{"formula": "CdFe2O6Sr3", "sg": "C2/m", "xc": "PBE", "average distance from Sr to its 8 nearest neighbors [Å]": 2.688}
{"formula": "strontium zinc tungstate", "sg": "P21/c", "xc": "LDA", "average distance from Sr to its 8 nearest neighbors [Å]": 2.629}